GGA-PBEsol run on ordered In₀.₈Al₀.₂N [Cm], neutral missing nitrogen atom (site 5 of 5), pure-element reservoirs, 30-atom supercell finished: formation energy = 2.12 eV
vdW-DF-C09 run on RhGaSb (rhodium gallium antimonide) [F-43m], neutral rhodium antisite on the antimony site, 24-atom host supercell finished: density of states within about 0.4 eV of the Fermi level = 0.477 states/eV per atom
r2SCAN meta-GGA run on Ir₄Co intermetallic [R-3m], (0001) face, film 10.8 angstroms in thickness finished: density of states within about 0.2 eV of the Fermi level = 1.136 states/eV per atom, spin polarisation near the Fermi level = -14.72 %, largest spin moment on one atom = 1.921 μB
r²SCAN+D3(BJ) run on Cd₂Hg₄Se₃Te₃ [Cm], neutral selenium antisite on the tellurium site (next to 1 Cd and 3 Hg), pure-element reservoirs, 36-atom supercell (remark: doubtful: it includes the strain energy of another functional's geometry) finished: formation energy = -0.14 eV
BEEF-vdW run on NiNb₂S₄Se₂, tellurium substitutional on sulfur (next to 3 Nb) in a sheet, 1 out of 12 (remark: doubtful) finished: work function = 5.50 eV
r²SCAN+D3(BJ)+SOC run on YAu₂Ga₂ intermetallic [I4/mmm] finished: density of states within about 0.4 eV of the Fermi level = 0.435 states/eV per atom
GGA-PBEsol run on CrTi₂NbN₄ (chromium titanium niobium nitride) [R3m], neutral missing nitrogen atom (next to 6 Ti), 32-atom host supercell (remark: doubtful) finished: net spin moment of the cell = 7.771 μB
HSE06 hybrid DFT run on ordered Sc₀.₃₇₅In₀.₂₅Al₀.₃₇₅N [R3m], zirconium substitutional on scandium (site 3 of 3), x_Zr = 11.1% finished: theoretical widest gap near the Fermi level = 1.441 eV, theoretical gap between filled and empty levels = 0.000 eV
r²SCAN-L run on AgCuInGaSe₄ [I-4], zinc substitutional on indium, 1 out of 4 (remark: doubtful: it includes the strain energy of another functional's geometry) finished: substitution energy = 0.34 eV
HSE06 hybrid DFT run on SrTcO₃ (strontium technetium oxide), thin film exposing the (110) face, ≈10-Å-thick layer with the outermost O substituted by S, indices in the ordered crystal's lattice basis finished: theoretical band gap = 1.28 eV
optB88-vdW run on NbMo₂Si₆ (niobium molybdenum silicide) [C222] finished: density of states within about 0.4 eV of the Fermi level = 0.265 states/eV per atom
r2SCAN meta-GGA run on YAgSnPbS₄ [P2/m] finished: shear modulus (Hill average) = 27.55 GPa, Young's modulus (Hill average) = 72.61 GPa, Poisson's ratio (Hill average) = 0.318, longitudinal speed of sound in a polycrystal = 4.243 km/s, transverse speed of sound in a polycrystal = 2.192 km/s, elastic Debye temperature = 254.8 K